Calculated properties

According to r2SCAN+rVV10, monoclinic Sr3As2F (C2/c, monoclinic) has an average volume per atom of 27.7 Å^3/atom.

At the r2SCAN level, orthorhombic ScNiAl (Pnma, orthorhombic) shows an average volume per atom of 15.8 Å^3/atom.

According to r2SCAN, cubic LiPd2Sn (Fm-3m, cubic) has a per-atom electron population of the occupied Pd(4d) states of 9.4, a centre of gravity of the occupied Pd 4d states with respect to the Fermi energy of -3.23 eV, a per-atom electron population of the occupied Sn(5s) states of 1.4, a centre of gravity of the occupied Sn 5s states with respect to the Fermi energy of -8.22 eV, a per-atom electron population of the occupied Sn(5p) states of 2.9 and a centre of gravity of the occupied Sn 5p states with respect to the Fermi energy of -3.56 eV.

At the r2SCAN level, monoclinic CaTaF7 (calcium heptafluorotantalate) (P21/m, monoclinic) shows a mean Bader charge on calcium atoms of 1.76 e, a mean Bader charge on tantalum atoms of 3.30 e and a mean Bader charge on fluorine atoms of -0.72 e.

According to r2SCAN, orthorhombic Pt2TiAl (Pmmm, orthorhombic) has a magnetization M of 0.00 Bohr magnetons per atom.

According to r2SCAN, orthorhombic Y6Zn5 (Immm, orthorhombic) has a magnetization M of 0.03 Bohr magnetons per atom.

At the r2SCAN level, monoclinic Mg2Pd4Ga3 (C2/m, monoclinic) shows a minimum palladium–gallium bond distance d_min of 2.52 Å and a minimum magnesium–palladium bond distance d_min of 2.68 Å.

At the r2SCAN level, tetragonal Ba2Ag3Al4Ge (P-4m2, tetragonal) shows a g(EF) of 0.61 per eV per atom.

According to r2SCAN+U, apatite-type Ba5Mn3O12Cl has a rate of change of the band gap with pressure of 6.3 meV/GPa, a calculated slope of Eg versus the natural logarithm of volume of -0.39 eV, a calculated direct-gap volume deformation potential aV of -0.37 eV, a logarithmic volume derivative of the magnetic moment of 0.13 and a B of 61.5 GPa.

According to r2SCAN, orthorhombic CoInSn (Fddd, orthorhombic) has a mean Bader charge on cobalt atoms of -0.37 e, a mean Bader charge on indium atoms of 0.27 e and a mean Bader charge on tin atoms of 0.10 e.

At the r2SCAN level, tetragonal CaZrTaIr2 (I-4m2, tetragonal) shows a per-atom electron population of the occupied Zr(4d) states of 3.2, a centre of gravity of the occupied Zr 4d states with respect to the Fermi energy of -2.62 eV, a per-atom electron population of the occupied Ta(5d) states of 4.0, a centre of gravity of the occupied Ta 5d states with respect to the Fermi energy of -2.46 eV, a per-atom electron population of the occupied Ir(5d) states of 8.0 and a centre of gravity of the occupied Ir 5d states with respect to the Fermi energy of -3.28 eV.

At the r2SCAN+rVV10 level, RbK2CdCl5 (Immm) shows an effective electron mass in the a direction of 0.43 m_e, an effective electron mass in the b direction of 0.56 m_e and an electron effective mass along [001] of 0.66 m_e.

According to HSE06, trigonal Cd5Se4S (P3m1, trigonal) has a calculated minimum vertical gap between the valence and conduction bands of 1.57 eV, a calculated band-gap energy (incl. SOC) of 1.44 eV and a calculated spin-orbit-corrected direct band-gap energy of 1.44 eV.

At the HSE06 level, LiSr4Mo3O12 (Im-3m) shows a maximum absolute local magnetic moment on Mo (atomic-sphere integration) of 0.47 μ_B.

According to r2SCAN shifted to the HSE06 gap, rhombohedral NaSc2PaO6 (R3, rhombohedral) has a static refractive index n(0) of 1.97, an electronic part of the relative permittivity (εel) of 3.87, a refractive index at a wavelength of 589 nm of 2.01, a zero-frequency electronic birefringence Δn(0) of 0.031, a refractive-index anisotropy at 589 nm of 0.033 and a Vd of 36.

At the r2SCAN+rVV10 shifted to the HSE06 gap level, monoclinic C9H6BrNO2 (P21/c, monoclinic) shows a static refractive index n(0) of 1.84, an electronic part of the relative permittivity (εel) of 3.39, a refractive index at a wavelength of 589 nm of 1.91, a zero-frequency electronic birefringence Δn(0) of 0.520, a refractive-index anisotropy at 589 nm of 0.601 and a Vd of 16.